Calculated properties

Q: What does DFT (r2SCAN) give for MnRu (Pnma)?
A: The enthalpy of formation is -0.1 eV per atom.

Task: estimate the DFT (r2SCAN) result for As2CaFe2Hg (P4mm).
Answer: enthalpy of formation -0.4 eV per atom

Q: What does DFT (PBE) give for orthorhombic BaBr2 (Pnma)?
A: The enthalpy of formation is -2.2 eV per atom.
In experiments on it, the formation enthalpy is -174 kcal/mol.

Task: estimate the DFT (PBE) result for CrIrO4 (P-421m).
Answer: enthalpy of formation -1.4 eV per atom

Task: estimate the DFT (PBE) result for LiS2Sn (R-3m).
Answer: enthalpy of formation -0.7 eV per atom

Q: What does r²SCAN+rVV10 give for Ruddlesden-Popper Ba2O4Zr (I4/mmm)?
A: The enthalpy of formation is -3.4 eV per atom.

Q: What does r²SCAN+U give for La2O11Sr5V2 (I4/mmm)?
A: The enthalpy of formation is -3.1 eV per atom.

Task: estimate the DFT (r2SCAN) result for KCuMnTe2 (P4/nmm).
Answer: enthalpy of formation -0.6 eV per atom

Task: estimate the DFT (r2SCAN) result for B5CSc3 (P-62m).
Answer: enthalpy of formation -0.9 eV per atom

Task: estimate the DFT (r2SCAN) result for SbTeU (P4/nmm).
Answer: enthalpy of formation -1.0 eV per atom

Q: What does DFT (r2SCAN) give for B2BaF2O3 (Pnc2)?
A: The enthalpy of formation is -3.2 eV per atom.

Q: What does DFT (r2SCAN) give for ScGa5(BO3)6 (P-1)?
A: The enthalpy of formation is -2.5 eV per atom.

Task: estimate the DFT (r2SCAN) result for TiNb3O6 (R-3).
Answer: enthalpy of formation -2.8 eV per atom

Task: estimate the DFT (PBE) result for UIr3Si2 (P6/mmm).
Answer: enthalpy of formation -0.7 eV per atom

Task: estimate the DFT (PBE) result for AsPtSc (Pnma) (NSP calculation).
Answer: enthalpy of formation -1.1 eV per atom

Task: estimate the DFT (r2SCAN) result for AsPdZn (P-62m).
Answer: enthalpy of formation -0.1 eV per atom